Computed values

rhombohedral Co1 Ga1 La2 O6 (R-3); r2SCAN meta-GGA; frequency of the lowest Γ-point optical mode (negative values denote imaginary frequencies): 59.09 cm⁻¹